First-principles data

Calculations on substitutional Cr on the Sb site in stibnite diantimony trisulfide (Wyckoff 4c, CN = 5 (S), d_avg = 2.70 Å) with DD-RSH-CAM yield a closest chromium–sulfur distance, charge state -3 of 2.51 Å and a distance of the Cr atom from the lattice site, charge -3 of 0.21 Å.